Relaxed structures from a DFT study of Cu substituting for Al at the coincidence interface of RuAl(110) with Ta-terminated WC-type TaN(0001)

They can include metastable forms and reference structures, such as a clean host or a free molecule. Learned potentials proposed many of the starting structures, and made any amorphous part.

A periodic cell (Al71CuN60Ru72Ta80), relaxed in r2SCAN with the first 64 atoms held:
284
Lattice="5.9655 8.4365 0 -11.931 8.4365 0 0.6049 -0.4314 24.0188" pbc="T T T"
Ru -0.198 3.877 0.05
Ru 2.674 3.873 0.046
Ru -9.371 7.977 0.029
Ru 2.785 8.096 0.05
Ru 5.657 8.091 0.046
Ru -6.388 12.195 0.029
Ru -3.021 3.96 0.136
Ru -6.536 7.944 0.085
Ru -0.039 8.178 0.136
Ru -3.553 12.163 0.085
Al -7.869 5.762 0.229
Al -4.887 9.981 0.229
Al 1.196 1.733 0.281
Al -4.742 5.963 0.293
Al 4.179 5.951 0.281
Al -1.648 6.105 0.28
Al -1.759 10.181 0.293
Al 1.334 10.323 0.28
Al -1.744 1.773 0.514
Al 1.239 5.992 0.514
Al -7.832 10.123 0.498
Al -4.849 14.341 0.498
N -7.121 5.087 20.329
N -4.138 9.305 20.329
N 0.288 2.91 20.411
N 2.993 4.179 20.408
N -2.124 4.574 20.388
N 0.577 5.854 20.417
N -4.454 6.329 20.361
N -9.497 6.762 20.38
N 3.271 7.128 20.411
N -1.829 7.568 20.38
N -6.803 8.029 20.374
N 5.976 8.397 20.408
N 0.858 8.792 20.388
N -9.223 9.69 20.395
N 3.56 10.072 20.417
N -1.472 10.547 20.361
N -6.514 10.981 20.38
N 1.154 11.786 20.38
N -3.82 12.247 20.374
N -6.24 13.908 20.395
Ta -5.48 4.962 21.841
Ta -7.744 6.663 21.811
Ta -5.074 7.925 21.828
Ta -2.498 9.18 21.841
Ta -4.761 10.881 21.811
Ta -2.091 12.143 21.828
Ta -0.699 1.495 21.908
Ta 2.005 2.802 21.868
Ta -3.192 3.158 21.86
Ta -0.463 4.375 21.855
Ta 2.284 5.713 21.908
Ta -2.798 6.119 21.855
Ta 4.987 7.02 21.868
Ta -0.21 7.376 21.86
Ta -10.173 8.265 21.854
Ta 2.52 8.593 21.855
Ta -7.499 9.578 21.879
Ta 0.185 10.337 21.855
Ta -7.19 12.484 21.854
Ta -4.517 13.796 21.879
Ru -2.602 7.623 24.012
Ru 0.381 11.841 24.012
Al -4.744 3.881 2.29
Ru -6.286 5.932 2.283
Ru -3.247 5.973 2.321
Al -10.759 8.017 2.335
Al -4.784 8.022 2.275
Al -1.761 8.099 2.291
Ru -6.267 10.115 2.338
Ru -3.304 10.149 2.284
Ru -0.263 10.191 2.32
Al -7.777 12.235 2.336
Al -1.797 12.241 2.27
Ru -3.284 14.335 2.337
Ru -0.247 1.739 2.412
Al -1.724 3.862 2.391
Al 1.207 3.879 2.358
Ru -0.291 5.988 2.386
Ru 2.735 5.957 2.412
Al -7.82 8.03 2.364
Al 1.26 8.081 2.392
Al 4.19 8.097 2.357
Ru -9.311 10.162 2.391
Ru 2.691 10.207 2.386
Al -4.838 12.247 2.363
Ru -6.328 14.381 2.391
Al -4.777 5.944 4.434
Ru -9.267 8.044 4.441
Ru -6.267 8.037 4.423
Ru -3.282 8.053 4.414
Al -1.792 10.161 4.433
Ru -6.287 12.263 4.439
Ru -3.277 12.257 4.415
Ru -0.297 12.27 4.413
Al -1.782 1.744 4.515
Al 1.186 1.738 4.54
Ru 2.685 3.839 4.464
Ru -3.276 3.851 4.453
Ru -0.295 3.856 4.483
Al -7.759 5.931 4.452
Al -1.79 5.961 4.503
Al 1.202 5.962 4.513
Al 4.168 5.956 4.538
Ru -0.293 8.069 4.453
Ru 2.69 8.077 4.484
Ru 5.669 8.06 4.461
Al -7.761 10.148 4.465
Al -4.777 10.149 4.452
Al 1.194 10.179 4.503
Al -4.776 14.366 4.463
Al -4.778 3.825 6.55
Al -7.787 8.041 6.523
Al -4.786 8.038 6.534
Al -4.78 12.259 6.492
Al -1.8 12.258 6.528
Ru -0.305 1.746 6.626
Al -1.796 3.852 6.604
Al 1.189 3.853 6.568
Ru -6.281 5.929 6.557
Ru -3.298 5.937 6.588
Ru -0.296 5.961 6.625
Ru 2.678 5.968 6.623
Al -1.796 8.043 6.551
Al -10.726 8.066 6.551
Al 1.188 8.071 6.605
Al 4.181 8.069 6.576
Ru -6.278 10.147 6.57
Ru -3.295 10.143 6.554
Ru -9.232 10.171 6.591
Ru -0.313 10.155 6.588
Ru 2.689 10.177 6.628
Al -7.752 12.286 6.552
Ru -6.245 14.394 6.583
Ru -3.291 14.372 6.57
Al -4.854 5.917 8.649
Ru -6.35 8.037 8.634
Al -1.867 10.132 8.648
Ru -6.225 12.254 8.626
Ru -3.351 12.25 8.623
Al 1.252 1.749 8.688
Ru -3.314 3.833 8.739
Ru -0.275 3.879 8.725
Ru 2.68 3.879 8.664
Al -7.789 5.907 8.678
Al -1.81 5.921 8.745
Al 4.246 5.971 8.664
Ru -9.27 8.045 8.701
Ru -3.298 8.002 8.671
Ru -0.33 8.052 8.741
Ru 2.718 8.091 8.727
Ru 5.694 8.09 8.662
Al -4.797 10.11 8.674
Al 1.175 10.136 8.747
Al -7.76 10.178 8.696
Ru -0.312 12.223 8.669
Al -4.768 14.401 8.709
Al -1.764 1.772 8.764
Al 1.21 6 8.76
Al -4.866 8.005 10.514
Al -1.877 12.222 10.511
Al -7.725 12.307 10.527
Al -1.784 3.87 10.741
Cu -10.763 8.092 10.723
Al 1.207 8.083 10.742
Al -4.778 12.25 10.738
Al -4.899 3.65 10.786
Al 1.334 4.02 10.771
Al -1.919 7.871 10.786
Al -7.793 8.051 10.762
Al 4.354 8.224 10.768
Ru -0.056 1.901 10.909
Ru -3.566 5.838 10.93
Ru 2.933 6.092 10.907
Ru -0.581 10.056 10.931
Ru -6.399 5.861 10.991
Ru -0.24 5.955 11.04
Ru -3.416 10.07 10.991
Ru -9.165 10.217 11.003
Ru -6.284 10.174 10.976
Ru 2.743 10.16 11.036
Ru -6.182 14.367 10.97
Ru -3.302 14.377 10.979
Ta -10.217 8.263 13.14
Ta -2.118 12.113 13.147
Ta -7.258 12.474 13.143
Ta -0.783 1.475 13.209
Ta 1.926 2.706 13.208
Ta -3.087 3.259 13.207
Ta -0.41 4.428 13.203
Ta -5.353 4.97 13.222
Ta 2.19 5.696 13.209
Ta -2.683 6.223 13.206
Ta -7.783 6.585 13.185
Ta 4.931 6.918 13.197
Ta -0.105 7.483 13.209
Ta -5.104 7.894 13.151
Ta 2.58 8.644 13.199
Ta -2.37 9.189 13.223
Ta -7.54 9.562 13.18
Ta 0.302 10.443 13.207
Ta -4.803 10.802 13.184
Ta -4.56 13.784 13.164
N -7.104 5.08 14.648
N -6.828 8.014 14.639
N 5.964 8.391 14.647
N -4.122 9.298 14.649
N -9.252 9.67 14.65
N -6.545 10.941 14.639
N -3.846 12.23 14.635
N -6.266 13.887 14.64
N -3.563 15.164 14.635
N 0.267 2.886 14.678
N -4.73 3.39 14.708
N 2.971 4.175 14.651
N -2.064 4.629 14.69
N 0.561 5.871 14.68
N -4.411 6.339 14.655
N 3.253 7.102 14.673
N -1.749 7.608 14.709
N 0.92 8.848 14.687
N 3.547 10.088 14.678
N -1.428 10.558 14.654
Ta -0.7 1.502 16.096
Ta 1.986 2.778 16.087
Ta -3.066 3.216 16.099
Ta -0.395 4.463 16.099
Ta -5.44 4.926 16.086
Ta 2.283 5.723 16.096
Ta -2.757 6.183 16.093
Ta -7.833 6.609 16.064
Ta 4.97 6.996 16.081
Ta -0.084 7.435 16.1
Ta -5.14 7.881 16.055
Ta -10.238 8.267 16.062
Ta 2.589 8.68 16.096
Ta -2.457 9.144 16.086
Ta -7.543 9.548 16.07
Ta 0.226 10.401 16.093
Ta -4.849 10.829 16.064
Ta -2.158 12.099 16.054
Ta -7.255 12.486 16.06
Ta -4.56 13.765 16.064
N 0.298 2.911 17.54
N 2.99 4.188 17.532
N -2.081 4.613 17.537
N -7.139 5.061 17.504
N 0.6 5.868 17.542
N -4.454 6.329 17.515
N -9.532 6.738 17.51
N 3.281 7.13 17.538
N -1.776 7.579 17.53
N -6.836 8.018 17.506
N 5.971 8.405 17.531
N 0.903 8.831 17.536
N -4.156 9.28 17.504
N -9.233 9.679 17.522
N 3.583 10.086 17.541
N -1.472 10.548 17.514
N -6.549 10.958 17.511
N 1.207 11.797 17.53
N -3.853 12.237 17.504
N -6.25 13.897 17.518
Ta -7.83 6.616 18.939
Ta -5.143 7.881 18.942
Ta -4.847 10.835 18.939
Ta -2.161 12.099 18.942
Ta -0.699 1.506 18.995
Ta 1.994 2.782 18.975
Ta -3.087 3.194 18.976
Ta -0.403 4.46 18.982
Ta -5.45 4.919 18.953
Ta 2.284 5.725 18.995
Ta -2.778 6.162 18.966
Ta 4.977 7 18.974
Ta -0.104 7.413 18.976
Ta -10.227 8.284 18.963
Ta 2.579 8.678 18.981
Ta -2.467 9.137 18.953
Ta -7.533 9.563 18.968
Ta 0.205 10.38 18.966
Ta -7.244 12.502 18.963
Ta -4.55 13.781 18.966

A periodic cell (Al71CuN60Ru72Ta80), relaxed in r2SCAN with the first 64 atoms held:
284
Lattice="5.9655 8.4365 0 -11.931 8.4365 0 0.6049 -0.4314 24.0188" pbc="T T T"
Ru -0.198 3.877 0.05
Ru 2.674 3.873 0.046
Ru -9.371 7.977 0.029
Ru 2.785 8.096 0.05
Ru 5.657 8.091 0.046
Ru -6.388 12.195 0.029
Ru -3.021 3.96 0.136
Ru -6.536 7.944 0.085
Ru -0.039 8.178 0.136
Ru -3.553 12.163 0.085
Al -7.869 5.762 0.229
Al -4.887 9.981 0.229
Al 1.196 1.733 0.281
Al -4.742 5.963 0.293
Al 4.179 5.951 0.281
Al -1.648 6.105 0.28
Al -1.759 10.181 0.293
Al 1.334 10.323 0.28
Al -1.744 1.773 0.514
Al 1.239 5.992 0.514
Al -7.832 10.123 0.498
Al -4.849 14.341 0.498
N -7.121 5.087 20.329
N -4.138 9.305 20.329
N 0.288 2.91 20.411
N 2.993 4.179 20.408
N -2.124 4.574 20.388
N 0.577 5.854 20.417
N -4.454 6.329 20.361
N -9.497 6.762 20.38
N 3.271 7.128 20.411
N -1.829 7.568 20.38
N -6.803 8.029 20.374
N 5.976 8.397 20.408
N 0.858 8.792 20.388
N -9.223 9.69 20.395
N 3.56 10.072 20.417
N -1.472 10.547 20.361
N -6.514 10.981 20.38
N 1.154 11.786 20.38
N -3.82 12.247 20.374
N -6.24 13.908 20.395
Ta -5.48 4.962 21.841
Ta -7.744 6.663 21.811
Ta -5.074 7.925 21.828
Ta -2.498 9.18 21.841
Ta -4.761 10.881 21.811
Ta -2.091 12.143 21.828
Ta -0.699 1.495 21.908
Ta 2.005 2.802 21.868
Ta -3.192 3.158 21.86
Ta -0.463 4.375 21.855
Ta 2.284 5.713 21.908
Ta -2.798 6.119 21.855
Ta 4.987 7.02 21.868
Ta -0.21 7.376 21.86
Ta -10.173 8.265 21.854
Ta 2.52 8.593 21.855
Ta -7.499 9.578 21.879
Ta 0.185 10.337 21.855
Ta -7.19 12.484 21.854
Ta -4.517 13.796 21.879
Ru -2.602 7.623 24.012
Ru 0.381 11.841 24.012
Al -4.738 3.88 2.292
Ru -6.282 5.93 2.283
Ru -3.242 5.971 2.32
Al -10.757 8.015 2.335
Al -4.776 8.021 2.269
Al -1.756 8.098 2.29
Ru -6.263 10.115 2.335
Ru -3.299 10.149 2.283
Ru -0.26 10.19 2.321
Al -7.774 12.233 2.335
Al -1.794 12.24 2.271
Ru -3.281 14.333 2.337
Ru -0.245 1.737 2.411
Al -1.72 3.861 2.392
Al 1.21 3.877 2.357
Ru -0.288 5.987 2.387
Ru 2.738 5.955 2.412
Al -7.816 8.028 2.362
Al 1.262 8.079 2.393
Al 4.192 8.095 2.358
Ru -9.309 10.16 2.391
Ru 2.694 10.205 2.386
Al -4.835 12.247 2.365
Ru -6.326 14.379 2.392
Al -7.751 5.929 4.449
Al -4.766 5.94 4.433
Ru -9.262 8.043 4.437
Ru -6.252 8.034 4.413
Ru -3.271 8.05 4.413
Al -4.768 10.148 4.449
Al -1.785 10.159 4.434
Ru -6.282 12.261 4.442
Ru -3.272 12.254 4.414
Ru -0.289 12.268 4.413
Al -1.778 1.742 4.514
Al 1.191 1.736 4.538
Ru -3.267 3.848 4.458
Ru 2.692 3.839 4.462
Ru -0.289 3.856 4.484
Al -1.781 5.958 4.506
Al 1.206 5.961 4.516
Al 4.174 5.954 4.54
Ru -0.287 8.064 4.457
Ru 2.694 8.072 4.485
Ru 5.673 8.061 4.463
Al -7.75 10.146 4.46
Al 1.199 10.175 4.504
Al -4.772 14.366 4.465
Al -7.753 8.04 6.49
Al -4.768 8.036 6.529
Al -4.774 12.26 6.496
Al -1.789 12.255 6.529
Ru -0.3 1.748 6.622
Al -4.768 3.821 6.55
Al -1.777 3.848 6.621
Al 1.197 3.847 6.569
Ru -6.265 5.924 6.553
Ru -3.283 5.931 6.592
Ru -0.285 5.951 6.635
Ru 2.686 5.961 6.625
Al -1.784 8.037 6.553
Al -10.724 8.065 6.554
Al 1.196 8.064 6.609
Al 4.182 8.068 6.571
Ru -6.261 10.15 6.566
Ru -3.285 10.142 6.554
Ru -0.304 10.15 6.591
Ru -9.216 10.171 6.578
Ru 2.695 10.175 6.629
Al -7.752 12.284 6.568
Ru -6.241 14.391 6.589
Ru -3.278 14.367 6.567
Al -4.838 5.914 8.648
Ru -9.187 8.037 8.634
Ru -6.32 8.04 8.623
Al -1.857 10.132 8.648
Ru -6.219 12.266 8.643
Ru -3.341 12.256 8.627
Al 1.272 1.724 8.654
Ru -3.301 3.827 8.742
Ru 2.654 3.863 8.682
Al -7.76 5.893 8.673
Al 4.239 5.953 8.668
Ru -3.277 7.998 8.674
Ru -0.32 8.045 8.745
Ru 2.726 8.09 8.732
Ru 5.675 8.086 8.671
Al -4.783 10.116 8.676
Al 1.185 10.13 8.749
Al -7.738 10.196 8.689
Ru -0.297 12.217 8.67
Al -4.752 14.407 8.69
Al -1.76 1.776 8.761
Ru -0.234 3.857 8.764
Al -1.791 5.904 8.753
Al 1.231 5.987 8.781
Al -4.846 8.011 10.513
Al -10.697 8.086 10.534
Al -1.862 12.225 10.513
Al -7.749 12.309 10.541
Al -7.732 8.048 10.742
Al 1.214 8.081 10.745
Al -4.762 12.271 10.744
Al -4.89 3.649 10.788
Al -1.773 3.866 10.751
Al -1.897 7.856 10.792
Al 4.33 8.231 10.775
Ru -0.012 1.885 10.908
Cu 1.392 3.991 10.934
Ru -3.559 5.838 10.93
Ru 2.954 6.09 10.918
Ru -0.573 10.053 10.93
Ru -6.383 5.854 10.988
Ru -0.196 5.935 11.038
Ru -3.402 10.073 10.99
Ru -9.149 10.163 10.989
Ru -6.27 10.198 10.981
Ru 2.745 10.165 11.041
Ru -6.16 14.412 10.993
Ru -3.283 14.406 10.98
Ta -5.109 7.895 13.149
Ta -0.8 1.474 13.194
Ta 1.911 2.711 13.189
Ta -3.093 3.262 13.211
Ta -0.412 4.432 13.201
Ta -5.357 4.972 13.224
Ta 2.177 5.683 13.205
Ta -2.68 6.22 13.208
Ta -7.785 6.588 13.183
Ta 4.905 6.911 13.207
Ta -0.114 7.475 13.202
Ta -10.242 8.259 13.151
Ta 2.57 8.637 13.205
Ta -2.377 9.191 13.221
Ta -7.551 9.565 13.174
Ta 0.297 10.442 13.207
Ta -4.805 10.806 13.182
Ta -2.125 12.112 13.15
Ta -7.259 12.477 13.154
Ta -4.558 13.781 13.175
N -7.109 5.081 14.648
N -6.834 8.016 14.636
N 5.948 8.391 14.646
N -4.127 9.299 14.647
N -9.256 9.671 14.643
N -6.551 10.941 14.639
N -3.851 12.233 14.638
N -6.272 13.888 14.649
N -3.567 15.159 14.637
N 0.262 2.882 14.675
N -4.734 3.389 14.71
N 2.965 4.174 14.652
N -2.071 4.628 14.693
N 0.559 5.873 14.684
N -4.415 6.34 14.655
N 3.246 7.105 14.679
N -1.753 7.609 14.709
N 0.913 8.846 14.687
N 3.54 10.088 14.678
N -1.432 10.558 14.656
Ta -0.706 1.503 16.093
Ta 1.981 2.776 16.081
Ta -3.07 3.216 16.101
Ta -0.399 4.462 16.098
Ta -5.443 4.926 16.087
Ta 2.277 5.722 16.096
Ta -2.761 6.183 16.093
Ta -7.836 6.61 16.064
Ta 4.964 6.996 16.086
Ta -0.088 7.435 16.1
Ta -5.144 7.882 16.054
Ta -10.243 8.267 16.06
Ta 2.584 8.68 16.098
Ta -2.461 9.145 16.086
Ta -7.548 9.547 16.067
Ta 0.222 10.401 16.093
Ta -4.854 10.828 16.064
Ta -2.161 12.1 16.055
Ta -7.26 12.485 16.062
Ta -4.564 13.765 16.069
N 0.295 2.911 17.538
N 2.986 4.186 17.531
N -2.083 4.613 17.537
N -7.141 5.062 17.504
N 0.597 5.868 17.542
N -4.457 6.33 17.515
N -9.535 6.739 17.51
N 3.277 7.13 17.54
N -1.779 7.579 17.531
N -6.838 8.019 17.505
N 5.969 8.405 17.531
N 0.899 8.831 17.537
N -4.159 9.28 17.504
N -9.237 9.678 17.519
N 3.581 10.086 17.541
N -1.474 10.548 17.515
N -6.552 10.957 17.511
N 1.203 11.797 17.531
N -3.856 12.237 17.505
N -6.254 13.896 17.521
Ta -7.831 6.617 18.939
Ta -5.145 7.881 18.942
Ta -4.849 10.835 18.939
Ta -2.162 12.1 18.942
Ta -0.701 1.506 18.994
Ta 1.992 2.782 18.974
Ta -3.088 3.194 18.977
Ta -0.405 4.46 18.981
Ta -5.451 4.919 18.954
Ta 2.282 5.724 18.995
Ta -2.78 6.162 18.966
Ta 4.975 7 18.975
Ta -0.105 7.413 18.977
Ta -10.228 8.284 18.963
Ta 2.578 8.678 18.982
Ta -2.468 9.137 18.953
Ta -7.535 9.563 18.967
Ta 0.203 10.38 18.966
Ta -7.246 12.502 18.963
Ta -4.552 13.781 18.967

A periodic cell (Al71CuN60Ru72Ta80), relaxed in r2SCAN with the first 64 atoms held:
284
Lattice="5.9655 8.4365 0 -11.931 8.4365 0 0.6049 -0.4314 24.0188" pbc="T T T"
Ru -0.198 3.877 0.05
Ru 2.674 3.873 0.046
Ru -9.371 7.977 0.029
Ru 2.785 8.096 0.05
Ru 5.657 8.091 0.046
Ru -6.388 12.195 0.029
Ru -3.021 3.96 0.136
Ru -6.536 7.944 0.085
Ru -0.039 8.178 0.136
Ru -3.553 12.163 0.085
Al -7.869 5.762 0.229
Al -4.887 9.981 0.229
Al 1.196 1.733 0.281
Al -4.742 5.963 0.293
Al 4.179 5.951 0.281
Al -1.648 6.105 0.28
Al -1.759 10.181 0.293
Al 1.334 10.323 0.28
Al -1.744 1.773 0.514
Al 1.239 5.992 0.514
Al -7.832 10.123 0.498
Al -4.849 14.341 0.498
N -7.121 5.087 20.329
N -4.138 9.305 20.329
N 0.288 2.91 20.411
N 2.993 4.179 20.408
N -2.124 4.574 20.388
N 0.577 5.854 20.417
N -4.454 6.329 20.361
N -9.497 6.762 20.38
N 3.271 7.128 20.411
N -1.829 7.568 20.38
N -6.803 8.029 20.374
N 5.976 8.397 20.408
N 0.858 8.792 20.388
N -9.223 9.69 20.395
N 3.56 10.072 20.417
N -1.472 10.547 20.361
N -6.514 10.981 20.38
N 1.154 11.786 20.38
N -3.82 12.247 20.374
N -6.24 13.908 20.395
Ta -5.48 4.962 21.841
Ta -7.744 6.663 21.811
Ta -5.074 7.925 21.828
Ta -2.498 9.18 21.841
Ta -4.761 10.881 21.811
Ta -2.091 12.143 21.828
Ta -0.699 1.495 21.908
Ta 2.005 2.802 21.868
Ta -3.192 3.158 21.86
Ta -0.463 4.375 21.855
Ta 2.284 5.713 21.908
Ta -2.798 6.119 21.855
Ta 4.987 7.02 21.868
Ta -0.21 7.376 21.86
Ta -10.173 8.265 21.854
Ta 2.52 8.593 21.855
Ta -7.499 9.578 21.879
Ta 0.185 10.337 21.855
Ta -7.19 12.484 21.854
Ta -4.517 13.796 21.879
Ru -2.602 7.623 24.012
Ru 0.381 11.841 24.012
Al -4.737 3.882 2.289
Ru -6.281 5.932 2.283
Ru -3.241 5.974 2.319
Al -10.757 8.018 2.334
Al -4.774 8.023 2.269
Al -1.756 8.1 2.292
Ru -6.262 10.118 2.337
Ru -3.298 10.151 2.283
Ru -0.259 10.192 2.321
Al -7.773 12.236 2.336
Al -1.793 12.241 2.271
Ru -3.28 14.336 2.336
Ru -0.244 1.74 2.411
Al -1.719 3.863 2.39
Al 1.211 3.88 2.358
Ru -0.288 5.989 2.387
Ru 2.74 5.958 2.412
Al -7.816 8.03 2.36
Al 1.263 8.081 2.391
Al 4.196 8.098 2.361
Ru -9.308 10.163 2.392
Ru 2.695 10.207 2.387
Al -4.832 12.249 2.363
Ru -6.325 14.382 2.392
Al -7.749 5.932 4.448
Al -4.764 5.944 4.432
Ru -9.263 8.045 4.435
Ru -6.25 8.038 4.409
Ru -3.272 8.055 4.416
Al -4.765 10.151 4.449
Al -1.784 10.164 4.435
Ru -6.276 12.26 4.439
Ru -3.27 12.26 4.416
Ru -0.286 12.274 4.413
Al -1.772 1.744 4.515
Al 1.193 1.739 4.54
Ru 2.693 3.84 4.465
Ru -3.268 3.851 4.454
Ru -0.287 3.86 4.482
Al -1.783 5.962 4.504
Al 1.209 5.964 4.515
Al 4.177 5.956 4.541
Ru -0.287 8.07 4.455
Ru 2.697 8.077 4.482
Ru 5.68 8.06 4.468
Al -7.751 10.151 4.463
Al 1.2 10.179 4.504
Al -4.769 14.368 4.463
Al -7.756 8.045 6.476
Al -4.775 8.04 6.535
Al -4.771 12.265 6.492
Al -1.784 12.259 6.527
Ru -0.292 1.748 6.625
Al -4.769 3.825 6.551
Al -1.786 3.851 6.605
Al 1.202 3.852 6.57
Ru -6.264 5.931 6.553
Ru -3.287 5.936 6.59
Ru -0.287 5.959 6.627
Ru 2.687 5.967 6.625
Al -1.788 8.043 6.553
Al -10.702 8.071 6.573
Al 1.196 8.069 6.605
Al 4.186 8.071 6.572
Ru -6.257 10.15 6.567
Ru -3.285 10.146 6.557
Ru -9.215 10.175 6.587
Ru -0.302 10.154 6.591
Ru 2.698 10.177 6.626
Al -7.735 12.288 6.557
Ru -6.231 14.399 6.587
Ru -3.274 14.375 6.567
Al -4.846 5.921 8.646
Ru -6.365 8.042 8.621
Al -1.859 10.129 8.648
Ru -6.198 12.283 8.642
Ru -3.338 12.253 8.621
Al 1.28 1.74 8.665
Ru -3.303 3.833 8.742
Ru -0.26 3.867 8.729
Ru 2.696 3.881 8.672
Al -7.759 5.878 8.676
Al -1.798 5.916 8.749
Al 4.254 5.972 8.666
Ru -9.122 8.048 8.674
Ru -3.294 8.001 8.676
Ru -0.323 8.049 8.742
Ru 2.724 8.088 8.728
Ru 5.691 8.097 8.672
Al -4.79 10.114 8.677
Al 1.19 10.13 8.749
Al -7.724 10.219 8.698
Ru -0.295 12.212 8.675
Al -4.733 14.427 8.688
Al -1.762 1.775 8.762
Al 1.218 5.995 8.764
Al -4.891 8.013 10.507
Al -10.673 8.097 10.534
Al -1.868 12.21 10.514
Al -7.714 12.329 10.539
Al -1.77 3.864 10.745
Al 1.216 8.079 10.742
Al -4.739 12.286 10.747
Al -4.881 3.642 10.79
Al 1.341 3.997 10.772
Al -1.912 7.862 10.787
Al 4.328 8.219 10.77
Ru -0.039 1.859 10.911
Ru -3.56 5.846 10.922
Ru 2.944 6.082 10.916
Cu -7.664 8.057 10.921
Ru -0.574 10.046 10.93
Ru -6.389 5.828 10.99
Ru -0.226 5.945 11.042
Ru -3.405 10.065 10.989
Ru -9.133 10.167 10.998
Ru -6.276 10.232 10.988
Ru 2.76 10.162 11.042
Ru -6.158 14.422 10.989
Ru -3.265 14.437 10.984
Ta -5.1 7.893 13.145
Ta -2.133 12.12 13.147
Ta -0.8 1.469 13.211
Ta 1.929 2.696 13.203
Ta -3.091 3.263 13.21
Ta -0.411 4.423 13.205
Ta -5.368 4.971 13.215
Ta 2.183 5.685 13.212
Ta -2.687 6.224 13.203
Ta -7.806 6.6 13.169
Ta 4.906 6.913 13.21
Ta -0.106 7.481 13.209
Ta -10.255 8.256 13.153
Ta 2.571 8.642 13.205
Ta -2.376 9.184 13.22
Ta -7.561 9.556 13.166
Ta 0.295 10.441 13.207
Ta -4.811 10.806 13.177
Ta -7.257 12.468 13.155
Ta -4.555 13.78 13.174
N -7.109 5.082 14.642
N -6.839 8.015 14.635
N -4.127 9.297 14.647
N -9.256 9.672 14.65
N -6.548 10.94 14.637
N -3.853 12.232 14.637
N -6.272 13.887 14.647
N -3.569 15.157 14.64
N 0.262 2.883 14.678
N -4.737 3.39 14.707
N 2.965 4.17 14.653
N -2.069 4.628 14.689
N 0.557 5.869 14.683
N -4.417 6.34 14.652
N 3.244 7.101 14.679
N -1.752 7.607 14.708
N 5.944 8.389 14.656
N 0.913 8.847 14.69
N 3.539 10.088 14.682
N -1.435 10.559 14.651
Ta -0.706 1.502 16.099
Ta 1.981 2.775 16.087
Ta -3.072 3.216 16.1
Ta -0.399 4.461 16.099
Ta -5.444 4.927 16.083
Ta 2.277 5.72 16.099
Ta -2.762 6.182 16.091
Ta -7.837 6.609 16.06
Ta 4.963 6.994 16.088
Ta -0.089 7.434 16.1
Ta -5.145 7.881 16.052
Ta -10.244 8.266 16.064
Ta 2.583 8.68 16.1
Ta -2.462 9.144 16.085
Ta -7.547 9.546 16.066
Ta 0.221 10.401 16.092
Ta -4.854 10.827 16.062
Ta -2.162 12.1 16.053
Ta -7.26 12.484 16.063
Ta -4.565 13.765 16.069
N 0.294 2.911 17.541
N 2.986 4.186 17.533
N -2.084 4.613 17.537
N -7.142 5.062 17.502
N 0.597 5.867 17.543
N -4.458 6.329 17.513
N -9.535 6.738 17.51
N 3.277 7.129 17.541
N -1.78 7.579 17.53
N -6.838 8.018 17.503
N 5.968 8.404 17.533
N 0.898 8.831 17.537
N -4.159 9.279 17.503
N -9.237 9.677 17.521
N 3.579 10.086 17.543
N -1.475 10.548 17.513
N -6.552 10.956 17.51
N 1.203 11.797 17.53
N -3.856 12.236 17.505
N -6.254 13.895 17.522
Ta -7.831 6.616 18.938
Ta -5.145 7.881 18.941
Ta -4.849 10.834 18.939
Ta -2.162 12.099 18.941
Ta -0.701 1.506 18.996
Ta 1.992 2.782 18.976
Ta -3.089 3.194 18.977
Ta -0.406 4.46 18.982
Ta -5.452 4.919 18.952
Ta 2.281 5.724 18.996
Ta -2.78 6.162 18.965
Ta 4.975 7 18.976
Ta -0.106 7.413 18.977
Ta -10.228 8.283 18.964
Ta 2.577 8.678 18.982
Ta -2.469 9.137 18.953
Ta -7.534 9.562 18.967
Ta 0.203 10.381 18.965
Ta -7.246 12.501 18.964
Ta -4.552 13.78 18.967
